Formula & System & Functional & Remark & Result \\
\hline
a-Al$_2$O$_3$ with OH coverage of 7.2 nm⁻² & surface O atom (bonded to H and Al, and to Si of the adsorbate; donating an H bond to Cl; 0.4 Å below the adsorbate-free surface's top heavy atom) beside reacted Si(nPr)Cl3 (split into C3H7Cl2Si (on O) and Cl (with no bond to the surface)), coverage 0.90 per nm² & r2SCAN on r2SCAN+rVV10 geometries & one small patch, and a learned potential made the glass; the surface is metastable, as it has a lower form; other products may be lower & O Bader charge (ground state) -1.55 e; Bader atomic charge q(O) in the core-hole final state, hole charge counted -0.92 e \\
bare ruthenium(0001) & reaction Ru(PhEt)(Et-chd) → Ru(PhEt)* + Et-chd* (Ru(PhEt)(Et-chd) = (1-ethyl-1,4-cyclohexadiene)(ethylbenzene)ruthenium) at a full inhibitor layer of butanal (bound by butanal → C4H7O* + ½ H2; 3.8 per nm²), less one molecule per cell,, 1.57 nm² cell & rev-vdW-DF2//r2SCAN+rVV10 & not checked against measurements; a spectator ligand has slipped on or left its metal; the inhibitors move aside, over an unknown barrier & energy change of reaction from isolated reactants to adsorbed products -1.01 eV \\
bare Mo(110) & Cl atom (bonded to 3 Mo of the surface; one of 2 alike) of reacted SiH2Cl2 (split into SiH2 (on Mo) and 2 × Cl (on Mo)), coverage 0.89 per nm² & RPBE ΔSCF on r2SCAN+rVV10 geometries & not checked against measurements; other products may be lower & Cl 2p3/2 binding energy plus the adsorbate-free surface's work function minus the 2p3/2 binding energy of Cl bonded to Si in gaseous SiH$_2$Cl$_2$ -2.56 eV \\
native oxide of Co metal (wurtzite CoO(0001) model, 5.7 bridging OH groups per nm²) & reaction [C4H9S]* + Ru(EtCp)2 → EtCp* + [C4H9S]Ru(EtCp) (Ru(EtCp)2 = bis(ethylcyclopentadienyl)ruthenium) at a full inhibitor layer of butanethiol (bound by BuSH + OH* → C4H9S* + H2O; 5.7 per nm²), less one molecule per cell,, 1.40 nm² cell, gas at 10 Pa & transition-state theory on optB88-vdW//r2SCAN+rVV10 & not checked against measurements; from a constrained structure, not a true saddle; its electronic state is in doubt; this method nearly closes the oxide's gap; with estimated vibrations & log10 k$_{fwd}$ (k$_{fwd}$ in s⁻¹, adsorbed reactant) at 250 °C -46.5 \\
hydroxylated α-cristobalite SiO$_2$(101) (single silanols, 4.9 OH/nm²) & O atom (bonded to C and Al; accepting an H bond from O; one of 2 alike) of intact adsorbed Al(OMe)3, coverage 0.61 per nm² & PBEsol ΔSCF on r2SCAN+rVV10 geometries & its lab check passed, but had no case like this & binding energy E$_b$ of the oxygen 1s level with respect to the vacuum level of the surface without adsorbates (calibrated to one measured line) 537.15 eV; XPS chemical shift of O 1s from the substrate component -0.79 eV \\
bare tungsten(110) & reaction C4H12NSi* + H2 → C4H13NSi + H* at a full inhibitor layer of bis(dimethylamino)dimethylsilane (bound by SiMe2(NMe2)2 → SiC4H12N* + C2H6N*; 1.3 per nm²), 1.48 nm² cell & rev-vdW-DF2//r2SCAN+rVV10 & r2SCAN+rVV10 missed its lab check on layers' densities and losses & E(separated products) − E(separated reactants) 1.40 eV \\
one Li atom on free-standing monolayer 1H-MoSe2 with two neighbouring empty Se columns & where it lands, in a periodic sheet of 77 atoms & r2SCAN+rVV10 & - & highest occupied molecular orbital (HOMO) energy with respect to the vacuum on the atom's side of the sheet -5.24 eV; LUMO energy referenced to vacuum at the atom-bearing face -5.10 eV \\
gas-phase ion-pair formation e⁻ + SiMe2(OSiMe3) → SiMe(OSiMe3)⁺ + CH3⁻ + e⁻ & - & ωB97M-V//ωB97X-D3(BJ) & not checked against measurements & thermochemical threshold at 0 K 9.69 eV \\
free-standing (011) slab of polar orthorhombic (Pca21) ZrO$_2$ with 6 cation layers & polar axis c, 1×2 cell, with 1 × (O²⁻ added on the positive face and O²⁻ taken off on the negative face) per 76 Å² cell & r2SCAN+rVV10 & not checked against measurements; rough, as the bare film leaves this phase & energy change ΔE on adding charges to the faces of the bare film, per pair (negative if exothermic) 2.562 eV \\
an O vacancy holding two H in amorphous InGaZnO4 & mean over sites & HSE06 + transition-state theory with r2SCAN prefactors & a learned potential made the glass; not checked against measurements & log₁₀ Γ (Γ in s⁻¹), minimum-barrier H hop between metal sites, charge 0, T = 100 °C 3.0; log₁₀ Γ (Γ in s⁻¹), minimum-barrier H hop between metal sites, charge 0, T = 250 °C 5.9; log₁₀ Γ (Γ in s⁻¹), minimum-barrier H hop between metal sites, charge 0, T = 400 °C 7.5 \\
unsupported (110) nanosheet comprising 2 cationic layers of t-HfO$_2$ (P42/nmc) & indexed on a 3.6 × 3.6 × 5.2 Å cell, bare, held to its symmetry & one-shot HSE06 on r2SCAN+rVV10 orbitals and geometries & this method missed its lab check; keeps its phase only while its symmetry is held; the k-mesh can miss a band edge & average bulk-referenced IP of the two surfaces 8.39 eV \\
α-In$_2$Se$_3$-like monolayer In$_2$S$_3$ & at +4% biaxial strain, in a form with sixfold metals and the middle anion centred (AbCaB), on the polar form's lattice & HSE06 on r2SCAN+rVV10 geometries & not checked against measurements & energy relative to the polar phase 315.61 meV per 5-atom cell \\